Calculations on Pd6Fe2Ge in Fmmm with r²SCAN yield a Fe-site V_zz of 2.79 ×10²¹ V/m², an asymmetry parameter of the electric field gradient at Fe of 0.23, a Ge-site V_zz of 0.70 ×10²¹ V/m², an asymmetry parameter of the electric field gradient at Ge of 0.58, an unsigned quadrupole coupling constant (QCC) of Ge of 3.30 MHz and a highest NQR transition frequency for Ge of 0.535 MHz.

Calculations on C15H15N3O5Zn in P-1 with r2SCAN+rVV10 yield a Zn-site V_zz of 5.37 ×10²¹ V/m², an asymmetry parameter of the electric field gradient at Zn of 0.32, an unsigned quadrupole coupling constant (QCC) of Zn of 15.8 MHz and a highest NQR transition frequency for Zn of 4.66 MHz.

With r²SCAN, we obtain for GaHf3C in Cmcm a Ga-site V_zz of 7.73 ×10²¹ V/m², an asymmetry parameter of the electric field gradient at Ga of 0.58, an unsigned quadrupole coupling constant (QCC) of Ga of 32.0 MHz, a highest NQR transition frequency for Ga of 16.9 MHz, a C-site V_zz of -0.16 ×10²¹ V/m² and an asymmetry parameter of the electric field gradient at C of 0.40.

Calculations on SnCrSe3 in R-3 with r2SCAN+rVV10 yield a Cr-site V_zz of -0.53 ×10²¹ V/m², an asymmetry parameter of the electric field gradient at Cr of 0.00, an unsigned quadrupole coupling constant (QCC) of Cr of 1.92 MHz, a highest NQR transition frequency for Cr of 0.961 MHz, a Sn-site V_zz of -10.4 ×10²¹ V/m² and an asymmetry parameter of the electric field gradient at Sn of 0.00.